DFT results

Q: What does r2SCAN+rVV10 give for Fr2EuCl4 (I4/mmm)?
A: The magnetic moment is 1.00 μB per atom.

Q: What does DFT-r2SCAN give for Mn2P (Pnma)?
A: The magnetic moment is 1.70 μB per atom.

Task: estimate the DFT-r2SCAN result for Ca3Mn2N4 (Pnna).
Answer: magnetic moment 0.00 μB per atom

Task: estimate the DFT-r2SCAN result for VCr (Pm-3m).
Answer: magnetic moment 0.35 μB per atom